DFT results

orthorhombic calcium zirconium trioxide by diffusion Monte Carlo on cohesion (with LDA's fixed nodes) → DMC cohesive energy 6.77 eV atom⁻¹
Sr2(O2)F2 in C2/m, #12 by diffusion Monte Carlo on cohesion (with LDA's fixed nodes) → DMC cohesive energy 4.92 eV atom⁻¹
ScSbTe3 in R3m, #160 by diffusion Monte Carlo on cohesion (with LDA's fixed nodes) → DMC cohesive energy 3.516 eV atom⁻¹
NaCaCl3 in R-3 by diffusion Monte Carlo on cohesion (with LDA's fixed nodes) → DMC cohesive energy 3.90 eV atom⁻¹